DFT results

PET-OMat-S (machine-learned potential) predicts that Fe4Pt3Ni in C2/m has a cell volume per atom of 13 Å³ per atom.
PET-OMat-S (machine-learned potential) gives Hg4 Se2 Te5 Zn3 in R3m, #160 a cell volume per atom of 32 Å³ per atom.